Computed values

monoclinic HfS₂Se₂Ti (C2/m) was studied in r2SCAN+D3(BJ), where its lattice constant a equals 6.206 Å, its lattice constant b equals 3.586 Å, its lattice constant c equals 11.84 Å, its density equals 5.650 g/cm³, its mean distance to the nearest neighbour equals 2.545 Å and its mean distance from Hf to its 6 nearest neighbours equals 2.629 Å.

Within vdW-DF-cx, the Ga_In defect in hexagonal In₃Ru₂Sc₃ (P6̄2m) (1 in every 9 substituted) is found to have a density of states within about 0.4 eV of the Fermi level of 0.705 states/eV per atom.

the trigonal Fe₃La₂ (101̄0) surface (P3̄m1) (thickness t = 7.0 Å) was studied in HSE06, where its net moment equals 1.2 μB/atom.

Within HSE06, a neutral P vacancy (site 1 of 3) in Ga6P5Sb (Cm) (36-atom cell, from the pure elements) (remark: doubtful: it includes the strain energy of another functional's geometry) is found to have a defect formation energy of 3.1 eV.

monoclinic Bi₃In₃Se₅Te (Cm) was studied in B3PW91 (remark: doubtful: it includes the strain energy of another functional's geometry), where its energy of mixing from InBiTe2 and InBiSe2 in the R3m structure equals 7.378 meV/atom.

The V_O⁰ defect (2-fold site) in a sheet of HfMo₂O₈ (33-atom supercell) was studied in HSE12, where its calculated widest gap near the Fermi level equals 2.751 eV and its calculated gap between filled and empty levels equals 2.598 eV.

Within r²SCAN, the Lu_Y defect in tetragonal ScSe₄Y₄ (I4/m) (1 in every 16 substituted) is found to have a density of states within about 0.4 eV of the Fermi level of 0.631 states/eV per atom.

The Co_Hf⁰ defect in cubic Co₂Hf (Fd3̄m) (Hf-rich limit, 24-atom supercell) was studied in SCAN (remark: doubtful: it includes the strain energy of another functional's geometry), where its defect formation energy equals -1.2 eV.

Within HSE06, Cd substituting for Mg in Mg2C3 (C2/m) (1 in 24) is found to have a calculated widest gap near the Fermi level of 2.363 eV and a calculated gap between filled and empty levels of 2.363 eV.

A neutral O vacancy (site 4 of 4) in Ag3As2O8 (P-1) (26-atom cell) was studied in PBEsol, where its density of states within about 0.4 eV of the Fermi level equals 0.321 states/eV per atom.

monoclinic Lu₂O₁₂W₃ (C2/c) was studied in B1WC, where its median energy of the optical transitions equals 9.525 eV.

Within LDA, monoclinic Si₄Ti₃Zr₂ (P2₁/c) (remark: doubtful: it includes the strain energy of another functional's geometry) is found to have an energy of formation of -1.0 eV/atom.

monoclinic Au₄BaCa₂In₄Sr (C2/m) was studied in r²SCAN, where its mean distance from Sr to its 14 nearest neighbours equals 3.664 Å and its mean distance from Ba to its 14 nearest neighbours equals 3.696 Å.

Within r²SCAN, Cu substituting for Ni in Ti2Ni2Al (P4/mbm) (1 in 12) is found to have a density of states within about 0.4 eV of the Fermi level of 0.619 states/eV per atom.

Within PBEsol+SOC, the tetragonal GaScTa (001) surface (P4/nmm) (thickness t = 14.9 Å) is found to have a work function of 3.6 eV.

pucherite (BiO₄V) was studied in HISS, where its calculated band gap equals 4.4 eV.

Within LDA, the I_Se defect (site 2 of 3) in a sheet of ordered MoSe₁.₅Te₀.₅ (1 in every 18 substituted) (remark: doubtful) is found to have a work function of 4.3 eV.

orthorhombic Cl₃LiZn (Cmc2₁) was studied in rVV10, where its mean electron mass equals 0.45 m_e.

Bi substituting for Sn in a sheet of Sn2GeS2Se4 (25% Bi) was studied in HSE06, where its calculated widest gap near the Fermi level equals 0.430 eV.

BaScP (P4/nmm) was studied in r²SCAN, where its lattice constant a equals 4.266 Å and its lattice constant c equals 10.65 Å.

Within LDA, a (10-10) film of CdSe (approximately 11 Å thick) is found to have an electron affinity of 4.7 eV.

trigonal PPt₂Se₁₅Sn₄Ta₂ (P3m1) (long dopant–dopant distance) was studied in HSE06, where its density of states within about 0.4 eV of the Fermi level equals 0.229 states/eV per atom.

Within PET-MAD-S 1.6 (machine-learned potential), the V_Hf⁰ defect (site 1 of 2) in monoclinic C₅Hf₃Ta₂ (C2/m) (vs. pure elements, 30 atoms/cell) is found to have a defect formation energy of 6.6 eV.

The Ni_Pd defect (next to 3 Ag, 6 Pd and 5 Sc) in rhombohedral AgPd₄Sc₃ (R3̄m) (1 in every 16 substituted) was studied in PET-OMat-S (machine-learned potential), where its substitution energy equals 0.9 eV.

orthorhombic Ca₂GeZn₃ (Pmc2₁) was studied in PBEsol, where its elastic Debye temperature equals 335.3 K.

rhombohedral P₂Rb₄Zn (R3̄m) was studied in PBEsol, where its hole mass (harmonic mean over directions) equals 1.763 m_e, its shear modulus (Hill average) equals 7.70 GPa, its Young's modulus (Hill average) equals 19.96 GPa, its elastic constant C11 equals 28.82 GPa, its elastic constant C12 equals 10.64 GPa and its elastic constant C13 equals 7.40 GPa.

The Cl_O defect (site 3 of 3) in monoclinic Ca₆FO₅ (C2/m) (1 in every 15 substituted) was studied in LDA, where its density of states within about 0.4 eV of the Fermi level equals 0.226 states/eV per atom.

Within r²SCAN, the O_N defect (next to 3 Ta and 3 W) in hexagonal N₄TaW₃ (P6̄m2) (1 in every 16 substituted) (remark: doubtful: the cells may differ in a second way, such as a distortion that only some of them made, so their differences needn't come from the stated change) is found to have a lattice constant a of 2.881 Å, a lattice constant c of 11.62 Å, a mean distance from the doped site to its 6 nearest neighbours of 2.301 Å and a change in volume per atom of 1.088 %.

Within PBEsol, the orthorhombic ordered Si₀.₅Ge₀.₅ (001) surface (Pnnm) (H-terminated 7.9 Å slab) is found to have an electron affinity of 3.5 eV.

The Ca_Y defect in cubic Co₄HfY (F4̄3m) (1 in every 4 substituted) was studied in r²SCAN, where its density of states within about 0.4 eV of the Fermi level equals 0.802 states/eV per atom, its spin polarisation near the Fermi level equals -39.84 % and its largest spin moment on one atom equals 1.326 μB.

the cubic HfIr₂Mn (110) surface (Fm3̄m) (thickness t = 8.9 Å) was studied in r²SCAN, where its surface energy equals 2.2 J/m2.

The Se_Ga⁰ defect (next to 1 Al and 3 Te) in trigonal AlGaSeTe (P3m1) (48-atom supercell) was studied in DD-PBE0 (remark: doubtful: the run may have ended in a false, metastable or unconverged electronic or spin state), where its calculated widest gap near the Fermi level equals 0.514 eV, its calculated gap between filled and empty levels equals 0.000 eV, its net spin moment of the cell equals 0.500 μB and its largest spin moment on one atom equals 0.196 μB.